Calculated properties

formula & space group & case & method & remark & result & lab value \\
\hline
monoclinic MnSn$_{2}$O$_{2}$Cl$_{2}$ & C2/m & FM configuration & PBEsol+SOC & - & maximum site-projected spin moment 4.377 μ_B; largest orbital moment magnitude on any atom 0.002 μ_B & - \\
monoclinic ferrous pyrophosphate & C2/m & under uniaxial strain of +1% in the [010] direction, other dimensions fixed & r2SCAN meta-GGA & - & maximum site-projected spin moment 3.695 μ_B & - \\
cubic barium iron niobate & Fm$\bar{3}$m & - & DFT (PBEsol) & - & maximum site-projected spin moment 3.901 μ_B; relative total energy (P4/mmm phase taken as zero) -4.45 meV atom⁻¹ & - \\
PrTiGe & P4/nmm & +0.8% biaxial strain in the (100) plane & r2SCAN meta-GGA & - & maximum site-projected spin moment 2.151 μ_B & - \\
orthorhombic Ca$_{2}$VO$_{4}$ & Pbam & AFM stacking of FM (010) layers & rMS-RPBEl & - & maximum site-projected spin moment 1.010 μ_B & - \\
Hf2TiCrN4 & Cmmm & - & HSE06 hybrid DFT & doubtful & maximum site-projected spin moment 2.682 μ_B & - \\
cubic BaSrLuFeO$_{6}$ & F$\bar{4}$3m & - & r2SCAN meta-GGA & - & maximum site-projected spin moment 2.558 μ_B & - \\
hexagonal RbVBr$_{3}$ & P6$_{3}$/mmc & - & DFT (PBEsol) & - & maximum site-projected spin moment 2.590 μ_B & ordered moment = 1.53 μB (for V, neutron diffraction) \\